Computed values

HSE06, on the structure from r2SCAN gives LiZnSb (F-43m) an ion-clamped dielectric constant from the HSE06 hybrid functional of 13.81.
HSE06, on the structure from r2SCAN gives Li2CN2 (I4/mmm) an ion-clamped dielectric constant from the HSE06 hybrid functional of 2.61.
HSE06, on the structure from r2SCAN predicts that orthorhombic TlReO4 (thallium perrhenate) (#36) has an ion-clamped dielectric constant from the HSE06 hybrid functional of 3.20.
HSE06, on the structure from r2SCAN predicts that monoclinic TlRbC4O4 (#8) has an ion-clamped dielectric constant from the HSE06 hybrid functional of 3.08.
HSE06, on the structure from r2SCAN+rVV10 gives NaAuS (Cmcm) an ion-clamped dielectric constant from the HSE06 hybrid functional of 4.90.
HSE06, on the structure from r2SCAN gives cubic LiBaF3 (lithium barium fluoride) (#221) an ion-clamped dielectric constant from the HSE06 hybrid functional of 2.44.
HSE06, on the structure from r2SCAN predicts that CsGaO2 (Cmc21) has an ion-clamped dielectric constant from the HSE06 hybrid functional of 2.71.
HSE06, on the structure from r2SCAN predicts that NaLi3(SO4)2 (P-3) has an ion-clamped dielectric constant from the HSE06 hybrid functional of 2.35.
HSE06, on the structure from r2SCAN gives α-Bi2O2(SeO3) (Aem2) an ion-clamped dielectric constant from the HSE06 hybrid functional of 4.43.
HSE06, on the structure from r2SCAN gives rhombohedral Sr(N3)2 (strontium azide) (#166) an ion-clamped dielectric constant from the HSE06 hybrid functional of 2.71.